Within harmonic transition-state theory on optB88-vdW//rev-vdW-DF2, CH3CH(CH3)NCHCNC(CH3)CH3* → CH3CH(CH2)NCHCNC(CH3)CH3* + H* on Co/Si-terminated CoSi2(110) (remark: the same calculation in rev-vdW-DF2 missed its lab check on barriers) is found to have a log10 of the forward rate constant in s⁻¹ at 200 °C of 2.6, a log10 of the forward rate constant in s⁻¹ at 300 °C of 4.3, a log10 of the forward rate constant in s⁻¹ at 400 °C of 5.4 and a 300 °C reverse rate constant per site at unit coverages, log10(k/s⁻¹) of 4.6. the reaction Al(CH3O)I* → AlI* + CH3O* on Al-terminated D0₂₃-ZrAl3(110) was studied in harmonic transition-state theory on rev-vdW-DF2 (remark: this method missed its lab check on barriers), where its log10 of the forward rate constant in s⁻¹ at 200 °C equals 5.0, its log10 of the forward rate constant in s⁻¹ at 300 °C equals 6.2, its log10 of the forward rate constant in s⁻¹ at 400 °C equals 7.1 and its 300 °C reverse rate constant per site at unit coverages, log10(k/s⁻¹) equals 8.8. SiCl3N(CH3)2(ads) → SiCl2N(CH3)2(ads) + Cl(ads) on tetragonal MoSi2(110) (Mo/Si termination) was studied in harmonic transition-state theory on r2SCAN+rVV10//rev-vdW-DF2 (remark: the same calculation in rev-vdW-DF2 missed its lab check on barriers; no saddle was found on the path), where its log10 of the forward rate constant in s⁻¹ at 200 °C equals 13.0, its log10 of the forward rate constant in s⁻¹ at 300 °C equals 13.1, its log10 of the forward rate constant in s⁻¹ at 400 °C equals 13.1, its 300 °C reverse rate constant per site at unit coverages, log10(k/s⁻¹) equals 5.7 and its log10 γ at 300 °C, γ = reaction probability per gas-surface collision equals 0.0. the reaction Ti(CH3NCH2)* → Ti* + CH3NCH2* on Si/Ti-terminated C54-TiSi2(131) (axes a < b < c) was studied in harmonic transition-state theory on rev-vdW-DF2 (remark: this method missed its lab check on barriers; no saddle was found on the path), where its log10 of the forward rate constant in s⁻¹ at 200 °C equals 5.8, its log10 of the forward rate constant in s⁻¹ at 300 °C equals 7.1, its log10 of the forward rate constant in s⁻¹ at 400 °C equals 8.1 and its 300 °C reverse rate constant per site at unit coverages, log10(k/s⁻¹) equals 11.4. RuCl2(CO)3* → RuCl(CO)3* + Cl* on Al/Ru-terminated RuAl(110) was studied in harmonic transition-state theory on rev-vdW-DF2 (remark: this method missed its lab check on barriers; the barrier may be too low, as DFT didn't follow the whole path; it probably has a faster way to split), where its log10 of the forward rate constant in s⁻¹ at 200 °C equals 11.0, its log10 of the forward rate constant in s⁻¹ at 300 °C equals 11.2, its log10 of the forward rate constant in s⁻¹ at 400 °C equals 11.3, its 300 °C reverse rate constant per site at unit coverages, log10(k/s⁻¹) equals 5.1 and its log10 γ at 300 °C, γ = reaction probability per gas-surface collision equals 0.0. the elementary step Ru(acac)2(CO)2* → Ru(acac)2(CO)* + CO* on Ru(0001) with 13.2 Al nm⁻² preadsorbed (1.59 nm² cell, acac: acetylacetonate) was studied in harmonic transition-state theory on RPBE//rev-vdW-DF2 (remark: the surface itself rearranges; the barrier may be far too high, as the path may not begin at the reactant's lowest pose; the search may have missed a lower arrangement of the layer; may be too fast, as any rise to the separated fragments isn't counted), where its log10 of the forward rate constant in s⁻¹ at 200 °C equals -1.5, its log10 of the forward rate constant in s⁻¹ at 300 °C equals 1.1 and its log10 of the forward rate constant in s⁻¹ at 400 °C equals 3.0. the reaction Ir(EtCp)(chd)* → Ir(cyclo[C(CHCH3)CHCHCHCH])(chd)* + H* on Ir(211) precovered with 5.5 H per nm² (1.82 nm² cell, chd: 1,3-cyclohexadiene) was studied in harmonic transition-state theory on RPBE//rev-vdW-DF2 (remark: an adsorbate's ring lies on the surface, and has nearly left its metal; may be too fast, as any rise to the separated fragments isn't counted), where its log10 of the forward rate constant in s⁻¹ at 200 °C equals 4.1, its log10 of the forward rate constant in s⁻¹ at 300 °C equals 5.6 and its log10 of the forward rate constant in s⁻¹ at 400 °C equals 6.6. SiFI2* → SiFI* + I* on Si/Ti-terminated Ti5Si3(0001) was studied in harmonic transition-state theory on RPBE//rev-vdW-DF2 (remark: the program warned about an electronic state; the barrier may be far too high, as the path may not begin at the reactant's lowest pose), where its log10 of the forward rate constant in s⁻¹ at 200 °C equals 6.0, its log10 of the forward rate constant in s⁻¹ at 300 °C equals 7.2, its log10 of the forward rate constant in s⁻¹ at 400 °C equals 8.0 and its 300 °C reverse rate constant per site at unit coverages, log10(k/s⁻¹) equals -3.7. the reaction NiCp(NO)* → Ni(NO)* + (Cp)* on Ni-terminated δ-Ni2Si(100) (axes b < a < c) precovered with 5.7 CH3 per nm² (cell cross-section 1.05 nm^2) was studied in harmonic transition-state theory on rev-vdW-DF2 (remark: this method missed its lab check on clean surfaces' barriers; the layer rearranges into a higher form than its reference, and a lower one may exist; may be too fast, as any rise to the separated fragments isn't counted), where its log10 of the forward rate constant in s⁻¹ at 200 °C equals -2.0, its log10 of the forward rate constant in s⁻¹ at 300 °C equals 0.8, its log10 of the forward rate constant in s⁻¹ at 400 °C equals 2.8 and its log10(sr) at 300 °C, with sr the reactive sticking coefficient without blocking by the layer equals -4.5. the cleavage reaction N2H4(a) → 2 NH2(a) on the NH-covered Rh(211) facet (9.4 NH per square nanometre) (cell cross-section 1.07 nm^2) was studied in harmonic transition-state theory on optB88-vdW//rev-vdW-DF2 (remark: the same calculation in rev-vdW-DF2 missed its lab check on clean surfaces' barriers; the barrier may be too high, as the path starts above the reactants' lowest state; the layer rearranges into a higher form than its reference, and a lower one may exist), where its log10 of the forward rate constant in s⁻¹ at 200 °C equals 3.8, its log10 of the forward rate constant in s⁻¹ at 300 °C equals 5.3, its log10 of the forward rate constant in s⁻¹ at 400 °C equals 6.4 and its 300 °C reverse rate constant per site at unit coverages, log10(k/s⁻¹) equals -6.0. the reaction Ni(dmap)2* → Ni(CH3N(CH3)CH2C(CH3)O)(dmap)* + H* on Ni/Si-terminated NiSi(111) precovered with 1.3 dmap per nm² (1.54 nm² cell, dmap: 1-dimethylamino-2-propoxide) was studied in harmonic transition-state theory on r2SCAN+rVV10//rev-vdW-DF2 (remark: the same calculation in rev-vdW-DF2 missed its lab check on clean surfaces' barriers; the barrier may be far too high, as the path may not begin at the reactant's lowest pose; may be too fast, as any rise to the separated fragments isn't counted), where its log10 of the forward rate constant in s⁻¹ at 200 °C equals -6.5, its log10 of the forward rate constant in s⁻¹ at 300 °C equals -2.6, its log10 of the forward rate constant in s⁻¹ at 400 °C equals 0.0 and its log10(sr) at 300 °C, with sr the reactive sticking coefficient without blocking by the layer equals 0.0. Si3H8* → SiH3SiH2* + SiH3* on I-precovered, Si-terminated NbSi2(10-12) (5.2 I/nm²) (cell cross-section 1.53 nm^2) was studied in harmonic transition-state theory on rev-vdW-DF2 (remark: this method missed its lab check on clean surfaces' barriers; an adsorbed state may be short-lived; DFT didn't follow the whole path), where its log10 of the forward rate constant in s⁻¹ at 200 °C equals 2.2, its log10 of the forward rate constant in s⁻¹ at 300 °C equals 3.8 and its log10 of the forward rate constant in s⁻¹ at 400 °C equals 5.0. the loss of the CH3CH(CH2)NCHCHNCH(CH3)CH3 ligand from Ni(CH3CH(CH2)NCHCHNCH(CH3)CH3)* to give Ni* + CH3CH(CH2)NCHCHNCH(CH3)CH3* on the Al termination of NiAl(100) was studied in harmonic transition-state theory on rev-vdW-DF2 (remark: this method missed its lab check on barriers), where its log10 of the forward rate constant in s⁻¹ at 200 °C equals 2.1, its log10 of the forward rate constant in s⁻¹ at 300 °C equals 4.0, its log10 of the forward rate constant in s⁻¹ at 400 °C equals 5.3 and its 300 °C reverse rate constant per site at unit coverages, log10(k/s⁻¹) equals 2.0. the reaction step from Al(CH3)3F* and PtF5* to Al(CH3)2F* and Pt(CH3)F5* on the Pt(111) facet was studied in harmonic transition-state theory on r2SCAN+rVV10//rev-vdW-DF2 (remark: the same calculation in rev-vdW-DF2 missed its lab check on barriers; a bond is so stretched that an adsorbate may be little more than its pieces; a lower minimum lies just before the saddle; only an estimate, as no saddle converged), where its log10 of the forward rate constant in site⁻¹ s⁻¹ at 200 °C and unit coverages equals -0.3, its log10 of the forward rate constant in site⁻¹ s⁻¹ at 300 °C and unit coverages equals 1.9 and its log10 of the forward rate constant in site⁻¹ s⁻¹ at 400 °C and unit coverages equals 3.5. Within harmonic transition-state theory on rev-vdW-DF2, splitting of chemisorbed AlI2 into adsorbed AlI and an iodine adatom on Al-terminated Ni2Al3(10-11) (remark: this method missed its lab check on barriers) is found to have a log10 of the forward rate constant in s⁻¹ at 200 °C of 10.9, a log10 of the forward rate constant in s⁻¹ at 300 °C of 11.1, a log10 of the forward rate constant in s⁻¹ at 400 °C of 11.3 and a 300 °C reverse rate constant per site at unit coverages, log10(k/s⁻¹) of 6.3. Within harmonic transition-state theory on optB88-vdW//rev-vdW-DF2, the reaction MoO2(acac)2* + O* → MoO2(CH3C(O)CC(CH3)O)(acac)* + OH* on Mo(110) precovered with 4.6 O per nm² (1.75 nm² cell, acac: acetylacetonate) (remark: the same calculation in rev-vdW-DF2 missed its lab check on clean surfaces' barriers; may be too fast, as any rise to the separated fragments isn't counted) is found to have a log10 of the forward rate constant in site⁻¹ s⁻¹ at 200 °C and unit coverages of -0.1, a log10 of the forward rate constant in site⁻¹ s⁻¹ at 300 °C and unit coverages of 2.3 and a log10 of the forward rate constant in site⁻¹ s⁻¹ at 400 °C and unit coverages of 3.9. the reaction SiH3CH3* → SiH2CH3* + H* on Si-terminated PtSi(011) (axes b < a < c) precovered with 3.8 CH3 per nm² (1.58 nm² cell) was studied in harmonic transition-state theory on rev-vdW-DF2 (remark: this method missed its lab check on clean surfaces' barriers), where its log10 of the forward rate constant in s⁻¹ at 200 °C equals 6.5, its log10 of the forward rate constant in s⁻¹ at 300 °C equals 7.4, its log10 of the forward rate constant in s⁻¹ at 400 °C equals 8.0, its 300 °C reverse rate constant per site at unit coverages, log10(k/s⁻¹) equals -2.4 and its log10(sr) at 300 °C, with sr the reactive sticking coefficient without blocking by the layer equals -4.8. Within harmonic transition-state theory on RPBE//rev-vdW-DF2, the reaction CH3C(CH3)NH* → CH3C(CH2)NH* + H* on Hf/N-terminated HfN(100) (remark: the barrier may be far too high, as the path may not begin at the reactant's lowest pose) is found to have a log10 of the forward rate constant in s⁻¹ at 200 °C of 5.5, a log10 of the forward rate constant in s⁻¹ at 300 °C of 7.0, a log10 of the forward rate constant in s⁻¹ at 400 °C of 8.0, a 300 °C reverse rate constant per site at unit coverages, log10(k/s⁻¹) of 0.9 and a log10 γ at 300 °C, γ = reaction probability per gas-surface collision of -3.6. Within harmonic transition-state theory on RPBE//rev-vdW-DF2, the reaction SiH3CH3* → CH3* + SiH3* on Si-terminated MnP-type RhSi(011) (axes b < a < c) precovered with 20.2 Rh per nm² (cell cross-section 1.58 nm^2) (remark: it may split as it lands; the path may rise further; only an estimate, as no saddle converged; further bonds break past the saddle) is found to have a log10 of the forward rate constant in s⁻¹ at 200 °C of 11.7, a log10 of the forward rate constant in s⁻¹ at 300 °C of 11.8 and a log10 of the forward rate constant in s⁻¹ at 400 °C of 11.9. the dissociation of Si2H6* into SiH3SiH2* and H* on the Si-terminated (112) surface of tetragonal WSi2 precovered with 14.5 Si/nm² (cell cross-section 1.24 nm^2) was studied in harmonic transition-state theory on optB88-vdW//rev-vdW-DF2 (remark: the same calculation in rev-vdW-DF2 missed its lab check on clean surfaces' barriers; the surface itself rearranges; the layer rearranges into a lower form than its reference; an adsorbed state may be short-lived; the search may have missed a lower arrangement of the layer), where its log10 of the forward rate constant in s⁻¹ at 200 °C equals 8.1, its log10 of the forward rate constant in s⁻¹ at 300 °C equals 8.7 and its log10 of the forward rate constant in s⁻¹ at 400 °C equals 9.1. Within harmonic transition-state theory on optB88-vdW//rev-vdW-DF2, splitting of chemisorbed MoOI3 into adsorbed MoI3 and an oxygen adatom on Si-terminated Mo5Si3(110) (remark: the same calculation in rev-vdW-DF2 missed its lab check on barriers) is found to have a log10 of the forward rate constant in s⁻¹ at 200 °C of 10.9, a log10 of the forward rate constant in s⁻¹ at 300 °C of 11.3, a log10 of the forward rate constant in s⁻¹ at 400 °C of 11.5 and a 300 °C reverse rate constant per site at unit coverages, log10(k/s⁻¹) of -0.4. Within harmonic transition-state theory on optB88-vdW//rev-vdW-DF2, the reaction cyclo[CCHCHCHCH]* → cyclo[CCCHCHCH]* + H* on Al/Cu-terminated η2-CuAl(001) (axes b < c < a) (remark: the same calculation in rev-vdW-DF2 missed its lab check on barriers) is found to have a log10 of the forward rate constant in s⁻¹ at 200 °C of -5.4, a log10 of the forward rate constant in s⁻¹ at 300 °C of -2.1, a log10 of the forward rate constant in s⁻¹ at 400 °C of 0.1 and a 300 °C reverse rate constant per site at unit coverages, log10(k/s⁻¹) of -0.2. Within harmonic transition-state theory on r2SCAN+rVV10//rev-vdW-DF2, the reaction AlH3(N(CH3)3)* → AlH3* + N(CH3)3* on Al/Co-terminated CoAl(110) precovered with 6.6 Cl per nm² (cell cross-section 0.91 nm^2) (remark: the same calculation in rev-vdW-DF2 missed its lab check on clean surfaces' barriers; the layer rearranges into a higher form than its reference, and a lower one may exist; no saddle was found on the path; the slab's lower magnetic state isn't used; may be too fast, as any rise to the separated fragments isn't counted) is found to have a log10 of the forward rate constant in s⁻¹ at 200 °C of 4.9, a log10 of the forward rate constant in s⁻¹ at 300 °C of 6.9 and a log10 of the forward rate constant in s⁻¹ at 400 °C of 8.3. Within harmonic transition-state theory on optB88-vdW//rev-vdW-DF2, the reaction Al(CH3CH(CH2)CH3)(Me-amd)* → Al(CH3CH(CH2)CH3)* + Me-amd* on Al/Cu-terminated θ-CuAl2(101) (Me-amd: N,N'-dimethylacetamidinate) (remark: the same calculation in rev-vdW-DF2 missed its lab check on barriers; DFT didn't follow the whole path) is found to have a log10 of the forward rate constant in s⁻¹ at 200 °C of 4.3, a log10 of the forward rate constant in s⁻¹ at 300 °C of 5.6, a log10 of the forward rate constant in s⁻¹ at 400 °C of 6.6 and a 300 °C reverse rate constant per site at unit coverages, log10(k/s⁻¹) of 9.3.